DFT results

Ce-doped polar orthorhombic HfO2 (Pca2₁) with Ce on 6.25% of cation sites, (001) film at -3% biaxial strain, one quasi-random Hf30Ce2O64 cell, single domain, axis 1 the long one and 3 along the polarization as counted from fluorite by r2SCAN meta-GGA (remark: not checked against measurements; functionals disagree widely) -> piezoelectric constant e33 -0.41 C/m²
cation-deficient wurtzite GaN with 2.08% of cation sites vacant to compensate Ge on 6.25% of cation sites, stress-free, one quasi-random Ga44Ge3N48 cell, single domain by DFT (PBEsol) (remark: not checked against measurements) -> piezoelectric constant e33 0.77 C/m², piezoelectric constant e31 -0.41 C/m², piezoelectric constant e15 -0.30 C/m², piezoelectric constant e31,f of a clamped film -0.60 C/m²
wurtzite Al0.67Sc0.33N with 2.08% Ca and 2.08% Si on the cation sublattice, stress-free, one quasi-random Al30Sc16SiCaN48 cell, single domain by r2SCAN meta-GGA (remark: not checked against measurements) -> piezoelectric constant e33 2.43 C/m², piezoelectric constant e31 -0.66 C/m², piezoelectric constant e15 -0.25 C/m², piezoelectric constant e31,f of a clamped film -2.16 C/m²
B-doped wurtzite GaN with B on 12.5% of cation sites, stress-free, one quasi-random Ga42B6N48 cell, single domain by DFT (PBEsol) (remark: not checked against measurements; functionals disagree widely) -> piezoelectric constant e33 0.43 C/m²
cation-codoped polar orthorhombic Hf0.5Zr0.5O2 containing Ga (3.12% of cation sites) and Ta (3.12% of cation sites), stress-free, one quasi-random Hf15Zr15GaTaO64 cell, single domain, axis 1 the long one and 3 along the polarization as counted from fluorite by r²SCAN+rVV10 (remark: not checked against measurements) -> piezoelectric constant e33 -1.61 C/m², piezoelectric constant e31 -2.00 C/m², piezoelectric constant e32 -1.78 C/m², piezoelectric constant e15 -0.30 C/m², piezoelectric constant e24 0.70 C/m²
polar orthorhombic (Pca21) ZrO2 with Fe on 18.8% of the cation sites and compensating vacancies on 4.69% of the O sites, stress-free, one quasi-random Zr26Fe6O61 cell, single domain, axis 1 the long one and 3 along the polarization as counted from fluorite by r²SCAN+rVV10 (remark: not checked against measurements) -> piezoelectric constant e33 -3.26 C/m², piezoelectric constant e31 -2.34 C/m², piezoelectric constant e32 -3.00 C/m², piezoelectric constant e15 -0.14 C/m², piezoelectric constant e24 0.83 C/m²
polar orthorhombic (space group No. 29) ZrO2 co-substituted with Al (6.25% of cation sites) and Sc (6.25% of cation sites) plus compensating O-site vacancies (3.12% of O sites), stress-free, one quasi-random Zr28Al2Sc2O62 cell, single domain, axis 1 the long one and 3 along the polarization as counted from fluorite by DFT (PBEsol) (remark: not checked against measurements; a more distorted form of the stress-free polar phase is lower) -> piezoelectric constant e33 -1.83 C/m², piezoelectric constant e31 -0.18 C/m², piezoelectric constant e32 -1.50 C/m², piezoelectric constant e15 0.08 C/m², piezoelectric constant e24 0.93 C/m²
Er-doped polar orthorhombic HfO2 (Pca2₁) with Er on 12.5% of cation sites and charge-compensating vacancies on 3.12% of O sites, stress-free, one quasi-random Hf28Er4O62 cell, single domain, axis 1 the long one and 3 along the polarization as counted from fluorite by HSE06 hybrid DFT (remark: not checked against measurements) -> piezoelectric constant e33 -0.59 C/m², piezoelectric constant e31 -0.46 C/m², piezoelectric constant e32 -0.96 C/m², piezoelectric constant e15 0.11 C/m², piezoelectric constant e24 0.58 C/m²
polar orthorhombic (space group No. 29) HfO2 co-substituted with Al (6.25% of cation sites) and Ce (3.12% of cation sites) plus compensating O-site vacancies (1.56% of O sites), stress-free, one quasi-random Hf29Al2CeO63 cell, single domain, axis 1 the long one and 3 along the polarization as counted from fluorite by r²SCAN+rVV10 (remark: not checked against measurements) -> piezoelectric constant e33 -1.56 C/m², piezoelectric constant e31 -1.47 C/m², piezoelectric constant e32 -1.44 C/m², piezoelectric constant e15 -0.18 C/m², piezoelectric constant e24 0.68 C/m²
Gd-doped wurtzite Al0.67Sc0.33N with Gd on 16.7% of cation sites, stress-free, one quasi-random Al24Sc16Gd8N48 cell, single domain by DFT-LDA (remark: not checked against measurements) -> piezoelectric constant e33 3.05 C/m², piezoelectric constant e31 -0.84 C/m², piezoelectric constant e15 -0.28 C/m², piezoelectric constant e31,f of a clamped film -3.34 C/m²
wurtzite GaN with 33.3% Zn and 16.7% Nb on the cation sublattice, stress-free, one quasi-random Ga24Zn16Nb8N48 cell, single domain by r2SCAN meta-GGA (remark: not checked against measurements) -> piezoelectric constant e33 1.29 C/m², piezoelectric constant e31 -0.38 C/m², piezoelectric constant e15 -0.14 C/m², piezoelectric constant e31,f of a clamped film -0.89 C/m²
polar orthorhombic (space group No. 29) ZrO2 co-substituted with Al (12.5% of cation sites) and Ti (6.25% of cation sites) plus compensating O-site vacancies (3.12% of O sites), stress-free, one quasi-random Zr26Al4Ti2O62 cell, single domain, axis 1 the long one and 3 along the polarization as counted from fluorite by DFT (PBEsol) (remark: not checked against measurements) -> piezoelectric constant e33 -1.89 C/m², piezoelectric constant e31 -1.48 C/m², piezoelectric constant e32 -1.19 C/m², piezoelectric constant e15 -0.29 C/m², piezoelectric constant e24 0.40 C/m²
polar orthorhombic (Pca21) Hf0.5Zr0.5O2 with Sr on 3.12% of the cation sites and compensating vacancies on 1.56% of the O sites, (111) film at -3% biaxial strain, one quasi-random Zr16Hf15SrO63 cell, single domain, axis 1 the long one and 3 along the polarization as counted from fluorite by DFT-LDA (remark: not checked against measurements) -> piezoelectric constant e33 -3.02 C/m², piezoelectric constant e31 -0.91 C/m², piezoelectric constant e32 -2.26 C/m², piezoelectric constant e15 -0.05 C/m², piezoelectric constant e24 0.77 C/m²
Si-doped polar orthorhombic (Pca2_1) ZrO2 with Si on 3.12% of the cation sites and uncompensated vacancies on 1.56% of the O sites, stress-free, one quasi-random Zr31SiO63 cell, single domain, axis 1 the long one and 3 along the polarization as counted from fluorite by DFT-LDA (remark: not checked against measurements) -> piezoelectric constant e33 -1.96 C/m², piezoelectric constant e31 -1.06 C/m², piezoelectric constant e32 -1.52 C/m², piezoelectric constant e15 -0.17 C/m², piezoelectric constant e24 0.89 C/m²
wurtzite AlN with 4.17% Mg and 4.17% Ge on the cation sublattice, stress-free, one quasi-random Al44Mg2Ge2N48 cell, single domain by r2SCAN meta-GGA (remark: not checked against measurements) -> piezoelectric constant e33 1.44 C/m², piezoelectric constant e31 -0.57 C/m², piezoelectric constant e15 -0.31 C/m², piezoelectric constant e31,f of a clamped film -0.96 C/m²
polar orthorhombic (Pca21) HfO2 with Sc on 6.25% of the cation sites and F on 3.12% of the anion sites, stress-free, one quasi-random Hf30Sc2O62F2 cell, single domain, axis 1 the long one and 3 along the polarization as counted from fluorite by r²SCAN+rVV10 (remark: not checked against measurements) -> piezoelectric constant e33 -1.30 C/m², piezoelectric constant e31 -1.54 C/m², piezoelectric constant e32 -1.42 C/m², piezoelectric constant e15 -0.25 C/m², piezoelectric constant e24 0.57 C/m²